First-principles data

compound, symmetry, system, method, calculated band gap [eV], measured
SrFeCr₂O₈, P3̄m1, -, DFT (LDA), 0.00, -
LaCrCl₂F₄, I4/mmm, "AFM, alternating (110) planes", DFT (r2SCAN), 2.56, -
Na2SiSe3, Cmc21, -1% biaxial strain in the (001) plane, hybrid DFT (HSE06), 3.25, -
t-ZrO₂, -, "+0.75% shear, axes [001] and [110]", DFT-PBEsol, 3.98, "unstrained ZrO2 (tetragonal, P42/nmc): band gap = 5.8 eV"
orthorhombic Sb₂Se₃, -, "+1.5% shear, axes [001] and [010]", HSE06+D3, 1.44, unstrained Sb2Se3 (Pnma): band gap = 1.2 eV (300 K)
PuS, P6₃/mmc, wurtzite-type initial configuration, DFT (LDA), 0.00, PuS (Fm-3m): band gap = 0.24 eV
BaRhSbO₆, P3̄1c, constrained to the BaRhBiO₆ lattice, hybrid DFT (HSE06), 1.61, -
Al₄SnSiTe₂, I4̄, "biaxially strained by +2% in the (001) plane, cell otherwise fixed", hybrid DFT (HSE06), 1.57, -
BaSr2Ca3, P4/mmm, -, hybrid DFT (HSE06), 0.00, -
Nb₃VAs₄Te₄, C2, under an applied pressure of 8 GPa, hybrid DFT (HSE06), 0.00, -
Nb₄VC₃, P6₃/mmc, constrained to the Nb₄AlC₃ lattice, DFT-PBEsol, 0.00, -
LaSc₃As₄Se₄, Pm, "biaxially strained by +2.25% in the (010) plane, cell otherwise fixed", evGW0@r²SCAN, 0.49, -
Na₂NbVS₄, P6̄m2, -, hybrid DFT (HSE06), 0.51, -
graphite (C), P63/mmc, +1.5% shear strain between [11-20] and [0001], optB88-vdW, 0.00, "unstrained C (graphite, P63/mmc): band gap = 0.0 eV (0 K)"
NbPt3S8, P-3m1, +2.4% biaxial strain in the (0001) plane, HSE06+D3(BJ), 0.00, -
C₁₄H₃₀Cl₂N₄O₈, P1, under an applied pressure of 2 GPa, M05-2X, 8.88, -
KPF₆, R3̄, -, hybrid DFT (HSE06), 9.74, -
Fe2P-type Pd₂Si, -, -1% equibiaxial strain in (112̄0), HISS, 0.00, "unstrained Pd2Si (P-62m): band gap = 0 eV (a metal, no gap)"
RbCaSbCl6, P312, -, B3PW91, 4.88, -
Ba3In2As2P2, Cm, -1.5% biaxial strain in the (001) plane, evGW@r²SCAN, 0.72, -
Bi₂VAsO₈, I4̄, -, hybrid DFT (HSE06), 3.63, -
Ca2PtO4, Cmmm, at 3 GPa, hybrid DFT (HSE06), 3.15, -
In4Al3NSb6, R3m, -, MGGAC, 0.00, -
Pb₂TiO₄, I4/mmm, -, HSE03, 2.27, -